Computed values

(10-11)-oriented AcRh6Sn4 surface [P-6m2]
functional: DFT (r2SCAN)
surface energy: 1.46 J/m²

GdVO4 [I41/amd]
functional: DFT (r2SCAN)
net magnetic moment: 0.00 μB per atom

RbTlTe [Pnma]
functional: r²SCAN+U
volume: 40.8 Å³ per atom

magnesium orthotellurate (Mg3TeO6) [R-3]
functional: hybrid DFT (HSE06)
calculated least direct gap: 5.34 eV
calculated band gap with spin-orbit coupling: 5.11 eV